First-principles data

Within RPBE on rescaled PBEsol geometries, cleavage through a sheet of Sb on Fe sites in the (100) plane of Fe in Im-3m (3.22 Sb per nm² or 1 per 4 primitive cells of the plane, neutral cell, cut between atomic planes 1.39 Å apart) (remark: not checked against measurements) is found to have a change in the work of rigid separation from the pure host value, per antimony atom of -1.84 eV, a rigid-block cohesive strength estimated at the separation of maximum traction in PBEsol of 24.8 GPa and a relative change in peak traction with respect to the pure crystal, estimated at the PBEsol peak opening of -17.9 %.